Calculated properties

## intermetallic Cu<sub>2</sub>Al<sub>3</sub> [P-3m1], freestanding 2.91 nm (10-10) film, 25 atomic layers, symmetric Al termination
r²SCAN results
remark: not checked against measurements
energy per atom relative to the bulk crystal at 0 K (excess atoms referenced to Al metal): 0.088 eV atom⁻¹
0 K surface excess energy per nominal area with a metallic Al reservoir for off-stoichiometric atoms: 1.42 J/m²

## Co [Fm-3m], free-standing 0.99 nm diameter [110] nanowire, 18 atoms per repeat
r²SCAN on rescaled PBEsol geometries results
remark: not checked against measurements
E − E<sub>bulk</sub> per atom at 0 K: 0.727 eV atom⁻¹
surface excess energy based on nominal area at 0 K: 2.69 J/m²

## tantalum nitride (TaN) [Fm-3m], freestanding 1.87 nm (110) film, 12-atomic-layer-thick film
r²SCAN results
remark: not checked against measurements; magnetic here, unlike the bulk, perhaps spuriously
E − E<sub>bulk</sub> per atom at 0 K: 0.086 eV atom⁻¹
surface excess energy based on nominal area at 0 K: 1.21 J/m²

## Nb [Im-3m], freestanding 3.99 nm (110) film, 17-atomic-layer-thick film
PBEsol on rescaled r²SCAN geometries results
remark: not checked against measurements
E − E<sub>bulk</sub> per atom at 0 K: 0.129 eV atom⁻¹
surface excess energy based on nominal area at 0 K: 2.30 J/m²